DFT results

- Si, Bi–C complex (Bi_Si–C_Si), charge state -1: r2SCAN (remark: such values missed their lab check; one k-point can split like atoms by about 0.3 eV; the frozen core may make Si's shifts 10 to 20% too large) Si 2p binding-energy shift from the defect-free crystal in the initial-state approximation (average of 2 atoms 2.4 Å from the defect center) 0.07 eV, initial-state Si 2p core-level shift ΔEB with respect to the perfect crystal for the atom at 2.5 Å from the defect centre 0.05 eV, initial-state ΔEB(Si 2p) w.r.t. perfect crystal (avg. of 2 atoms at r = 3.5 Å from defect center, lower-valued of 2 site types at this r) -0.34 eV, initial-state Si 2p core-level binding energy shift relative to the pristine crystal for an atom 3.5 Å from the defect center (higher value of 2 inequivalent site types at that distance) -0.26 eV, initial-state Si 2p core-level shift ΔEB with respect to the perfect crystal for the atom at 3.7 Å from the defect centre -0.15 eV, Si 2p binding-energy shift from the defect-free crystal in the initial-state approximation (average of 4 atoms 3.8 Å from the defect center) -0.17 eV
- alpha-quartz O2Si (No. 154), Zr–Li complex (Zr_Si–Li_i), charge state +1: r2SCAN (remark: such values missed their lab check) initial-state Si 2p core-level shift ΔEB with respect to the perfect crystal for the atom at 3.8 Å from the defect centre 0.50 eV, initial-state Si 2p core-level shift ΔEB with respect to the perfect crystal for the atom at 4.0 Å from the defect centre 1.15 eV, initial-state Si 2p core-level binding-energy shift relative to the perfect crystal (single atom 4.1 Å from the defect center, lower value of the 2 inequivalent sites at that distance) 0.90 eV, initial-state Si 2p core-level binding energy shift relative to the pristine crystal for an atom 4.1 Å from the defect center (higher value of 2 inequivalent site types at that distance) 0.96 eV, initial-state O 1s core-level shift ΔEB with respect to the perfect crystal for the atom at 4.2 Å from the defect centre 0.93 eV, initial-state O 1s core-level shift ΔEB with respect to the perfect crystal for the atom at 5.1 Å from the defect centre 0.94 eV
- 4H-CSi, P–vacancy complex (P_Si–v_C), 4H host, complex of charge +1 spanning the C site (4 Si atoms 1.88–1.90 Å away) and the Si site (4 C atoms 1.89–1.90 Å away): r2SCAN (remark: such values missed their lab check; the frozen core may make Si's shifts 10 to 20% too large) Si 2p binding-energy shift from the defect-free crystal in the initial-state approximation (average of 3 atoms 2.4 Å from the defect center) 0.91 eV, Si 2p binding-energy shift from the defect-free crystal in the initial-state approximation (average of 3 atoms 3.2 Å from the defect center) 0.40 eV